According to PBEsol, tetragonal MoSi₂(110) ∥ TiN(001) coincidence interface with As on an Si site (area per solute 1.06 nm², supercell with 6:12 surface cells, rotation angle 1.7°, in-plane strains in TiN of 2.7% and -3.8%) (remark: not checked against measurements; an idealized interface, with no sites tried inside the TiN) has a segregation energy from a substitutional site in bulk MoSi2 (negative if bound) (most stable site) of -0.64 eV.